{"compound": "Sc2V3O8(100) surface", "space_group": "C2/m", "system": "5.0 Å film", "method": "HSE", "calculated band gap Eg [eV]": 0.79}
{"compound": "SrBeSbH", "space_group": "P3m1", "system": "(11-20) surface, 12.6 Å film", "method": "PET-OMat-S (machine-learned potential)", "surface formation energy [J m⁻²]": 0.63}
{"compound": "Zn4P2SbAs5", "space_group": "Cm", "method": "r²SCAN", "formation enthalpy [eV atom⁻¹]": -0.12}
{"compound": "Fe8Sn", "space_group": "I4/mmm", "method": "HISS", "net spin moment [μB/atom]": 2.47}
{"compound": "SrMgLaIn(110) surface", "space_group": "F-43m", "system": "11.2 Å film", "method": "r2SCAN+rVV10", "vacuum work function [eV]": 3.25}
{"compound": "In3Se2S2", "space_group": "C2/m", "system": "(010) surface, 9.6 Å film", "method": "PET-OMat-S (machine-learned potential)", "surface formation energy [J m⁻²]": 0.25}
{"compound": "Zr6NO", "space_group": "P-31c", "method": "DFT-LDA", "N(E) within ~0.4 eV of EF [states/eV per atom]": 0.722}
{"compound": "Sc3Cu3SiGe2(10-10) surface", "space_group": "P-62m", "system": "11.1 Å film", "method": "GGA-PBEsol", "surface formation energy [J m⁻²]": 1.86}